| crystal | case | method | remark | solute-induced increase in specific grain boundary resistance [fΩ m²] | area-normalized resistance [fΩ m²] | ⟨R⟩, average electron reflection probability [%] | specific Landauer conductance (per unit area) [×10¹⁵ S/m²] |
|---|---|---|---|---|---|---|---|
| Mg at the Σ3(110) twist GB in bcc Mo | sitting substitutionally on Mo positions, solute excess counted as 1.19 solute atoms per nm² | r2SCAN + Landauer transport | this method missed its lab check on pure metals' clean boundaries; the solute hardly binds there; the solute's site lies off the boundary plane; may not be converged | 0.128 | 0.888 | 50.7 | 0.5707 |
| substitutional Co on Ti sites at the (131) twin boundary in C54 TiSi2 | 2.74 at./nm² of solute, a < b < c | PBEsol + Landauer transport | the same calculation in r2SCAN missed its lab check on pure metals' clean boundaries; may not be converged | 0.21 | 2.13 | 57.0 | 0.2673 |
| W at the Σ5(001) twist GB in fcc Ir | sitting substitutionally on Ir positions, solute excess counted as 1.35 solute atoms per nm² | PBEsol + Landauer transport | the same calculation in r2SCAN missed its lab check on pure metals' clean boundaries; may not be converged | 0.059 | 0.660 | 57.4 | 0.8699 |
| Cl at the Σ5 (210)[001] symmetric tilt grain boundary in bcc W | sitting substitutionally on W positions, solute excess counted as 1.11 solute atoms per nm² | PBEsol+SOC + Landauer transport | the same calculation in r2SCAN missed its lab check on pure metals' clean boundaries; may not be converged | -0.020 | 1.58 | 55.5 | 0.3524 |
| Ag segregated to the Σ11 (113)[1-10] symmetric tilt GB in face-centred cubic Rh | sitting substitutionally on Rh positions, solute excess counted as 2.78 solute atoms per nm² | PBEsol + Landauer transport | the same calculation in r2SCAN missed its lab check on pure metals' clean boundaries; may not be converged | 0.124 | 0.325 | 43.2 | 1.331 |
| L1₂ Al3Sc Σ3 (112)[1-10] symmetric tilt grain boundary with Ru replacing Sc | areal solute density 1.22 atoms/nm² | PBEsol + Landauer transport | the same calculation in r2SCAN missed its lab check on pure metals' clean boundaries; may not be converged | 0.25 | 1.99 | 52.9 | 0.2660 |
| Zn substituting for Al at the Σ3 (111)[1-10] symmetric tilt grain boundary in CsCl-type NiAl | 3.52 solute atoms per nm² | PBEsol + Landauer transport | the same calculation in r2SCAN missed its lab check on pure metals' clean boundaries; the solute hardly binds there; the solute's site lies off the boundary plane; may not be converged | 0.084 | 0.764 | 45.3 | 0.5926 |
| titanium at the Σ7 (111) twist grain boundary in fcc Cu | sitting substitutionally on Cu positions, solute excess counted as 2.58 solute atoms per nm² | r2SCAN + Landauer transport | this method missed its lab check on pure metals' clean boundaries; the solute changed the boundary's structure; may not be converged | 0.329 | 0.433 | 32.5 | 0.7521 |
| substitutional P on the Ru site at the Σ7(321)[-111] symmetric tilt grain boundary in CsCl-type RuAl | areal solute density 1.0 atoms/nm² | LAK + Landauer transport | the same calculation in r2SCAN missed its lab check on pure metals' clean boundaries; may not be converged | 0.23 | 1.41 | 65.9 | 0.4658 |
| Ru_Ni substitutional defect at the (101) twin boundary of MnP-type NiSi | areal solute density 1.98 atoms/nm² | PBEsol + Landauer transport | the same calculation in r2SCAN missed its lab check on pure metals' clean boundaries; a lower structure may exist; the solute hardly binds there; the solute's site lies off the boundary plane; may not be converged | 0.84 | 2.44 | 60.7 | 0.2485 |
| Mg substituting for Cu at the (211) twin boundary in θ-CuAl2 | 2.71 solute atoms per nm² | LAK + Landauer transport | the same calculation in r2SCAN missed its lab check on pure metals' clean boundaries; may include another fault beside the boundary; a lower, rearranged form isn't counted; may not be converged | 0.067 | 1.01 | 48.6 | 0.4790 |
| Mg at the Σ5 (310)[001] symmetric tilt grain boundary in fcc Al | substituting for Al, 3.96 solute atoms per nm² | LAK + Landauer transport | the same calculation in r2SCAN missed its lab check on pure metals' clean boundaries; may not be converged | 0.12 | 0.471 | 39.9 | 0.8482 |